DFT results

At the RPBE ΔSCF on r2SCAN+rVV10 geometries level, a surface W atom (bonded to H and 10 W, and to Si of the adsorbate; 0.1 Å above the adsorbate-free surface's top heavy atom; one of 4 alike) beside reacted Si2H6 (split into 2 × SiH3 (on W)) on bare W(110) slab (surface coverage 0.88 nm⁻²) (remark: its lab check passed, but had no case like this; other products may be lower) shows an E_B(W 4f7/2) (E_F = 0, calibrated to one experimental line) of 31.10 eV and a W 4f7/2 chemical shift referenced to the substrate's own W 4f7/2 line of -0.29 eV.